Calculated properties

According to DFT (PBE), hexagonal WPb2 in P6222, #180 has a lattice parameter a of 5.555 angstrom, a lattice parameter c of 7.609 angstrom, a mass density of 14.65 g/cm³, a mean NN distance of 2.987 angstrom and a minimum nearest-neighbour distance of 2.987 angstrom.

According to DFT (PBE), monoclinic Si4CGe3 in Pm, #6 has a lattice parameter a of 6.499 angstrom, a lattice parameter b of 3.774 angstrom and a lattice parameter c of 12.35 angstrom.